First-principles data

HISS predicts that a film, in (101) orientation, of InAg$_2$ (t$_{film}$ ≈ 8 Å, surface ∥ parent {610}_cubic) has a work function φ of 4.32 eV.
r²SCAN+D3(BJ) gives a (100) slab of Ag$_2$Pd$_5$Sc (space group No. 139) (4.0 Å thick) a work function φ of 4.51 eV.
DFT-PBEsol predicts that a film, in (101) orientation, of CrNb$_4$Si$_3$ (~9 Å thick, outermost Nb replaced by V) has a work function φ of 4.43 eV.
DFT-r2SCAN gives a (100) slab of ZnPt$_5$Sc$_2$ (space group No. 55) (11.1 Å thick) a work function φ of 3.98 eV.
DFT-r2SCAN gives the (010) surface of Ir2Al8Ge (space group C2/m) (21.4 Å film) a work function φ of 4.35 eV.
DFT-PBEsol predicts that a (001) slab of WP$_4$ (space group No. 15) (8.1 Å thick) has a work function φ of 4.96 eV.
rVV10 gives a 2D sheet of VHfS$_2$Se$_2$ (space group No. 8) (2 monolayers) (remark: doubtful) a work function φ of 5.81 eV.
DFT-PBEsol predicts that a (001) slab of TiZrN$_2$ (space group No. 141) (10.9 Å thick) has a work function φ of 2.52 eV.
DFT-HSE06 predicts that a (110) slab of Ni$_2$Pt$_2$Co$_3$Fe$_3$ (space group No. 99) (5.9 Å thick) has a work function φ of 4.76 eV.
DFT (LDA) predicts that a (001) slab of GaIrY (space group No. 62) (3.8 Å thick) has a work function φ of 2.59 eV.
DFT-r2SCAN gives a (11$\bar{2}$0) slab of NiPd$_2$Co$_4$ (space group No. 160) (3.9 Å thick) a work function φ of 4.41 eV.
Experiment gives YSi2 (phase not stated) a work function of 3.2 eV (thermionic emission). DFT-HSE06 gives the (10-11) surface of YSi2 (space group P6/mmm) (13.1 Å film) a work function φ of 4.04 eV.
MGGAC predicts that a 2D sheet of SnTaZr$_2$Se$_8$ (space group No. 6) (1L) has a work function φ of 5.61 eV.
HSE12s predicts that the (10-10) surface of Ru2RhAl3 (space group P-3m1) (7.3 Å film) has a work function φ of 4.45 eV.
HSE12 gives a (110) slab of ZnRu$_5$Ta$_4$ (space group No. 123) (8.9 Å thick) a work function φ of 4.77 eV.
HISS+SOC gives a film, in (001) orientation, of InPt$_3$Rh (thickness ≈ 8 Å, indexed as {110} in the underlying tetragonal cell, Cd substituted for the outermost In) (remark: doubtful: this k-mesh is coarse for a metal) a work function φ of 5.00 eV.
DFT-HSE06 gives a (110) slab of PdZrHfMg (space group No. 99) (6.9 Å thick) a work function φ of 3.72 eV.
DFT-PBEsol gives the (110) surface of Ir2PtNiAl4 (space group P4mm) (8.3 Å film) a work function φ of 5.00 eV.
DFT-PBEsol gives a film, in (001) orientation, of ZnMgSr (thickness t ≈ 8 Å (ordered-cell indices), Ba substitution at the outermost Sr sites) a work function φ of 2.09 eV.
DFT-PBEsol gives a film, in (100) orientation, of SnAgNi$_2$ (t$_{film}$ ≈ 9 Å, surface ∥ parent {0001}_hex, Bi replacing the outermost Sn) a work function φ of 4.30 eV.
DFT-HSE06 predicts that a (110) slab of Au$_2$Ba (space group No. 141) (9.4 Å thick) has a work function φ of 2.63 eV.
HISS gives the (100) surface of AgCu4Al2 (space group I4/mmm) (6.0 Å film) (remark: doubtful: the cells may differ in a second way, such as a distortion that only some of them made, so their differences needn't come from the stated change) a work function φ of 3.88 eV.
DFT-PBEsol predicts that a film, in (110) orientation, of PdY$_5$Te$_4$ (around 13 Å in thickness, indices relative to the ordered structure's axes) has a work function φ of 3.42 eV.
DFT-PBEsol predicts that a film, in (100) orientation, of MoW$_2$Ta$_3$ (thickness t ≈ 8 Å (ordered-cell indices), Co substitution at the outermost W sites) has a work function φ of 4.10 eV.